1. Sr$_2$Pt$_2$Si$_3$Ge$_3$ in #5: DFT-PBEsol electronic density of states near the Fermi level (within about 0.4 eV) 0.304 states/eV per atom, highest zone-center phonon frequency of the computed cell 392.0 1/cm, mixing energy relative to SrPtGe$_3$ and SrPtSi$_3$ in the I4mm structure 5.294 meV atom⁻¹
2. Pt$_3$Cd$_2$ in #12: optB88-vdW electronic density of states near the Fermi level (within about 0.4 eV) 0.584 states/eV per atom
3. Ta$_9$Sn$_2$Pb in #12, -3.6% biaxial strain in the (100) plane: DFT (r2SCAN) electronic density of states near the Fermi level (within about 0.4 eV) 0.900 states/eV per atom, strain energy 27.99 meV atom⁻¹, average of the two in-plane principal stresses (tension taken as positive) -3.049 GPa
4. NiSn$_4$ in #69: DFT (r2SCAN) electronic density of states near the Fermi level (within about 0.4 eV) 0.453 states/eV per atom
5. Ta$_2$Mn in #140: HISS electronic density of states near the Fermi level (within about 0.4 eV) 0.586 states/eV per atom, spin polarisation near the Fermi level 15.34 %, largest atomic spin magnetic moment 3.462 μ_B
6. C15 TaV$_2$: DFT-PBEsol electronic density of states near the Fermi level (within about 0.4 eV) 1.312 states/eV per atom
7. WV$_2$C$_2$Si in #194: DFT-PBEsol electronic density of states near the Fermi level (within about 0.4 eV) 0.727 states/eV per atom, isotropic shear modulus μ (Hill approximation) 135.4 GPa, Young's modulus E in the Hill approximation 344.3 GPa, elastic stiffness constant C$_{11}$ 413.9 GPa, elastic stiffness constant C$_{12}$ 175.6 GPa, elastic stiffness constant C$_{13}$ 181.0 GPa
8. Sc6Bi2SbS3 in C2/m, -0.8% uniaxial strain along [010]: r2SCAN+D3(BJ)-ATM+SOC electronic density of states near the Fermi level (within about 0.4 eV) 0.484 states/eV per atom, strain energy 0.435 meV atom⁻¹, uniaxial tensile stress (negative in compression) -0.863 GPa
9. Pt4S2Se5Te in P3m1, +0.5% biaxial strain in the (0001) plane: HSE06+D3(BJ) (remark: doubtful: it relaxed to a cell whose proportions differ from the given one's by over 8%) electronic density of states near the Fermi level (within about 0.4 eV) 0.209 states/eV per atom, strain energy 0.614 meV atom⁻¹, average of the two in-plane principal stresses (tension taken as positive) 1.064 GPa
10. Ge$_4$As$_7$N in #146: r2SCAN+rVV10 electronic density of states near the Fermi level (within about 0.4 eV) 0.331 states/eV per atom
11. V$_2$Se$_3$Te in #187: r2SCAN+D3(BJ) electronic density of states near the Fermi level (within about 0.4 eV) 0.330 states/eV per atom, spin polarisation near the Fermi level 5.91 %, isotropic shear modulus μ (Hill approximation) 20.95 GPa, Young's modulus E in the Hill approximation 53.44 GPa, elastic stiffness constant C$_{11}$ 110.0 GPa, elastic stiffness constant C$_{12}$ 46.17 GPa
12. La$_3$Y$_3$Bi$_3$TeSe$_2$ in #8: r2SCAN+D3(BJ)-ATM electronic density of states near the Fermi level (within about 0.4 eV) 0.449 states/eV per atom, mixing energy relative to LaYBiTe and LaYBiSe in the R3m structure 7.935 meV atom⁻¹
13. Ti$_6$Nb$_2$VZn$_3$ in #65, -1.2% biaxial strain in the (001) plane: SOGGA11 electronic density of states near the Fermi level (within about 0.4 eV) 1.362 states/eV per atom, strain energy 1.694 meV atom⁻¹, average of the two in-plane principal stresses (tension taken as positive) -1.428 GPa
14. Ca2IrInN in P4/mmm: HISS electronic density of states near the Fermi level (within about 0.4 eV) 0.383 states/eV per atom
15. SrCaRh$_3$Zn in #160: DFT (r2SCAN) electronic density of states near the Fermi level (within about 0.4 eV) 0.799 states/eV per atom, highest zone-center phonon frequency of the computed cell 231.5 1/cm, mixing energy relative to Sr$_2$Rh$_3$Zn and Ca$_2$Rh$_3$Zn in the R-3m structure 9.319 meV atom⁻¹
16. YCo in #11: DFT (r2SCAN) electronic density of states near the Fermi level (within about 0.4 eV) 1.055 states/eV per atom